Simulation summary

YGe64 (P-43m) by revTPSS → magnetic moment 0.00 μB per atom
Ga₂Sr₃O₆ (No. 139) by DFT-r2SCAN → magnetic moment 0.00 μB per atom
NdRhIn2 (Cmcm) by r²SCAN+rVV10 (remark: 4f moments left out) → magnetic moment 0.00 μB per atom
scandium disilicide (ScSi₂) (No. 141) by DFT-r2SCAN → magnetic moment 0.00 μB per atom
Sc2S3 (Fddd) by DFT-r2SCAN → magnetic moment 0.00 μB per atom
SnZn₁₇Mg₁₈Se₁₈S₁₈ (No. 156) by HSEsol → magnetic moment 0.00 μB per atom
Al₇CoGd₈O₂₄ (No. 2) by DFT-r2SCAN → magnetic moment 0.00 μB per atom
AlCuEr₂ (No. 123) by r²SCAN+rVV10 (remark: 4f moments left out) → magnetic moment 0.00 μB per atom
InTe₂ (No. 164) by r²SCAN+rVV10 → magnetic moment 0.00 μB per atom
Ta₃₁TiLi₃₂O₆₄ (No. 187) by DFT-r2SCAN → magnetic moment 0.00 μB per atom
CdHgTe₂ (No. 115) by DFT-r2SCAN → magnetic moment 0.00 μB per atom
VNb₈Pr₇O₃₂ (No. 5) by DFT-r2SCAN (remark: 4f moments left out; the magnetic order is undecided) → magnetic moment 0.04 μB per atom
Ti4CN (Imma) by DFT-r2SCAN (remark: the magnetic order is undecided) → magnetic moment 0.08 μB per atom
Ta₄Mg₅O₁₅ (No. 165) by DFT-r2SCAN → magnetic moment 0.00 μB per atom
Zr2TcAl (Fm-3m) by DFT-r2SCAN → magnetic moment 0.00 μB per atom
TbSrF₅ (No. 15) by DFT-r2SCAN (remark: 4f moments left out) → magnetic moment 0.00 μB per atom